Computed values

Compound & Space group & Case & experiment & Theory & Theoretical bandgap energy [eV] \\
\hline
Al3P2As & P-4m2, No. 115 & pressurized to 3 GPa & - & HSE06 & 2.06 \\
La4RuIr & Cmmm & - & - & vdW-DF & 0.00 \\
ZrTiNi2Ge2 & R3m, No. 160 & - & - & HSE06 & 0.82 \\
CuPt-ordered In0.5Ga0.5P & R3m, No. 160 & under biaxial strain of +3% in the (10-10) plane, other dimensions fixed & unstrained In0.5Ga0.5P (CuPt-ordered, R3m): band gap = 1.85 eV (298 K, ordered alloy, smallest gap observed) & r2SCAN & 0.67 \\